Simulation summary

DD-r2SCAN run on baddeleyite-type HfO2, molybdenum in an interstitial position, net spin 1 μB at charge -1 and 0 μB at charge -2 finished: generalised configuration coordinate offset ΔQ between the -1 and -2 charge states = 6.05 amu^½ Å, peak atomic displacement for the -1/-2 charge-state pair = 0.31 angstrom